First-principles data

Crystal & Case & Theory & Remark & O-O bond length in the molecule [Å] & Largest displacement of an atom of the sheet [Å] & Net spin moment [μB] \\
\hline
free-standing porous h-BN monolayer (one six-atom ring missing, 6 edge atoms capped with one H each) interacting with a single O$_2$ molecule & physisorbed configuration & r2SCAN+rVV10 & the molecule can also react with the sheet & 1.224 & 0.32 & 2 \\